Calculated properties

[LC-ωPBE-D3(BJ)/SMD//B3LYP-D4] reaction SiH(OSiH3)(SiH3)-SiH3 + NH2O⁻ (Si-Si cleavage, aqueous, Si native oxide cluster model), explicit solvation by 3 further H2O, 1 mol dm⁻³ etchant, by an associative mechanism (remark: this method missed its lab check): Gibbs free energy difference ΔG at 25 °C of transition state 1 (Si-O formation accompanied by H transfer) with respect to the sum of the isolated reactants = 16.9 kJ/mol, ΔG of the first intermediate (adduct) vs. separated reactants at 25 °C = -16.2 kJ/mol, free energy of the Si–Si cleavage transition state TS2 at 25 °C relative to the reactants at infinite separation = 45.2 kJ/mol, Gibbs energy of the 2nd intermediate with respect to the infinitely separated reactants at 25 °C (bond ruptured, new group attached to the centre) = 24.1 kJ/mol, ΔG‡ for H transfer via TS3 measured from the separated reactants at 25 °C = 49.9 kJ/mol, G_rel of the product complex (25 °C, reference: infinitely separated reactants) = -94.3 kJ/mol
[optB88-vdW//rev-vdW-DF2] reaction Ru(EtCp)(dmpd)* → Ru(EtCp)* + dmpd* on Ru(0001) precovered with 7.5 NH per nm², 1.59 nm² cell, dmpd: 2,4-dimethylpentadienyl (remark: the same calculation in rev-vdW-DF2 missed its lab check on clean surfaces' barriers; the layer has a lower arrangement that the search missed; DFT didn't follow the whole path; it binds differently on the clean surface; the clean surface's value is doubtful): ΔΔE_TS (covered − clean, each vs. gas phase) = 1.38 eV
[HISS] V_P near the Al2O3/InP(001) interface with In termination, at 2.0 Å into InP off interface 1, the cation-terminated InP (001) upper face bordering Al2O3, with bonds to 4 In (remark: one site in one model; includes a wider rearrangement of the stack; the same calculation in HSE06 missed its lab check): Hubbard U of the defect level, U_eff, with q = +2 as the middle charge state = -1.19 eV
[r2SCAN+rVV10] short-circuited NbN(111)/Hf0.5Zr0.5O2(001)/NbN(111) capacitor with a polar Pca2_1 film and Nb-terminated electrodes, tFE = 8 cation layers, ordered cations, B1-NbN strained to the FE lattice, abrupt monodomain model, P vs. cubic fluorite (remark: this method missed its lab check; an electrode reconstructed; includes any change in the interface's bonding): effective screening length λ_eff = 0.056 Å
[binary-encounter-Bethe (BEB) theory on G0W0 levels//ωB97X-D3(BJ)] gaseous FeBr(CO)2, name: bromodicarbonyliron (remark: not checked against measurements; a ground state's spin is unsure): electron-impact ionization rate constant (Maxwellian EEDF, Te = 2 eV) = 5.8e-16 m³/s, electron-impact ionization rate constant (Maxwellian EEDF, Te = 3 eV) = 3.9e-15 m³/s, electron-impact ionization rate constant (Maxwellian EEDF, Te = 5 eV) = 2.1e-14 m³/s, electron-impact ionization rate constant (Maxwellian EEDF, Te = 10 eV) = 9.9e-14 m³/s
[r2SCAN+rVV10] Sr/Hf co-doped BaTiO3 perovskite (2 Sr replacing Ba and 2 Hf replacing Ti per 8 f.u.), single stress-free SQS cell, Cm (remark: not checked against measurements): relative contribution of O orbitals to the VB edge = 0.99, Ti-projected weight of the conduction band edge = 0.84, Hf-projected weight of the conduction band edge = 0.07, O-projected weight of the conduction band edge = 0.07
[ωB97M-V//ωB97X-D3(BJ)] the gas-phase ligand exchange SiBr4 + AlI3 → SiBr3I + AlBrI2: Eckart-barrier tunneling enhancement factor at the highest saddle point at 100 °C = 1, Eckart-barrier tunneling enhancement factor at the highest saddle point at 200 °C = 1, Eckart-barrier tunneling enhancement factor at the highest saddle point at 300 °C = 1, Eckart-barrier tunneling enhancement factor at the highest saddle point at 400 °C = 1
[r2SCAN+rVV10] low-cristobalite SiO2(101) covered with OCH3 at an areal density of 4.9 nm⁻², surface C atom (bonded to 2 H and O, and to O of the adsorbate; 0.1 Å below the adsorbate-free surface's top heavy atom) beside reacted O2 (turned into HO2 (with H from the slab, on C)), surface coverage 0.61 nm⁻² (remark: other products may be lower): minimum C–H bond length = 1.09 Å, longest C-H bond distance = 1.10 Å, C–O bond length = 1.40 Å, surface–adsorbate C–O bond length = 1.40 Å
[HSE06] N_Si close to the SiO2–Si(001) interface, d = 1.5 Å into Si from interface 2, site coordinated by 2 O and 2 Si atoms (remark: one site in one model; one charge is only metastable; a nearby site is lower; a lower state of another sort isn't counted; includes a wider rearrangement of the stack; its rebonding leaves an atom further out short of a bond; this method missed its lab check; includes rebonding): configuration-coordinate difference ΔQ between the -1 and -3 charge states = 13.9 amu^½ Å
[HSE06] InP (indium phosphide), In_P, charge +2, spin 1, about C3v symmetry, nucleus: In with 4 P at 2.55 to 2.59 Å, 6.3 Å from the atom with the most spin, mean of 3 alike (remark: the ground state is unsure; the isotropic part lacks core polarization): isotropic part of the ¹¹⁵In hyperfine interaction = 19.0 MHz, ¹¹⁵In dipolar hyperfine coupling T (A∥ = A_iso + 2T) = 3.05 MHz
[PBEsol on r2SCAN geometries] orthorhombic TiSi2 (titanium disilicide) [No. 63], Zn_Si, most favorable crystallographically distinct site, rich conditions limited only by the pure elements or spontaneous vacancies, no other intermetallics or compounds included (remark: not checked against measurements): Zn impurity formation energy in the Ti-rich limit, referenced to bulk Zn = -0.76 eV, Zn impurity formation energy in the Si-rich limit, referenced to bulk Zn = 0.25 eV
[RPBE + harmonic transition-state theory on rescaled rev-vdW-DF2 geometries and vibrations] C out-diffusion at the Al-terminated γ-TiAl(110) surface, indices of the four-atom cell, 1.5 C atoms/nm², from its most stable site up to 2.15 Å deep to that on the surface (remark: not checked against measurements): common logarithm of the first-order rate constant (s⁻¹) at 200 °C = -10.3, common logarithm of the first-order rate constant (s⁻¹) at 300 °C = -6.2, common logarithm of the first-order rate constant (s⁻¹) at 400 °C = -3.3
[r2SCAN with HSE06 band edges] InAl3P4 [P-43m], Fe on Al's site, an ordered alloy (remark: this method missed its lab check): lowest charge state that is stable = -1 e
[G0W0@ωB97X-D3(BJ)//ωB97X-D3(BJ)] gaseous ReF, name: rhenium monofluoride (remark: not checked against measurements; a ground state's spin is unsure): binding energy of occupied level 1 counted down from the HOMO, degenerate levels counted once = 7.5 eV, binding energy of occupied level 2 counted down from the HOMO, degenerate levels counted once = 9.6 eV, binding energy of occupied level 3 counted down from the HOMO, degenerate levels counted once = 10.0 eV, binding energy of occupied level 4 counted down from the HOMO, degenerate levels counted once = 10.5 eV, binding energy of occupied level 5 counted down from the HOMO, degenerate levels counted once = 14.7 eV, binding energy of occupied level 6 counted down from the HOMO, degenerate levels counted once = 15.5 eV
[RPBE//r2SCAN+rVV10] NH2/OH/NH-terminated a-Si2N2O (1.7, 3.4 and 3.4 groups/nm², respectively), etch step (*N)(*O)2SiF + HF(g) + HF(g) → (*N)(*O)SiF2 + *OH + HF(g) (HF breaking the Si-O back bond, with a second HF as the proton's relay), at the Si initially bonded to F (1.59 Å), O (1.62 Å), O (1.62 Å) and N (1.70 Å), breaking its 1.62 Å bond, 1.18 nm² cell (remark: not checked against measurements; its edge-sharing tetrahedra may be unusually reactive; one patch of a glass that a learned potential made; one site of one small amorphous model; the surface is metastable, as it has a lower form): energy of the separated products relative to the separated reactants = -0.02 eV, final-state energy relative to the separated reactants (products still adsorbed) = -0.29 eV, desorption energy E_des of the volatile product = 0.27 eV
[r²SCAN] cubic HfC (hafnium carbide) [No. 225], Zn_i migration (remark: not checked against measurements): 3D migration barrier = 1.72 eV, solution energy at the highest saddle point, relative to bulk Zn = 7.99 eV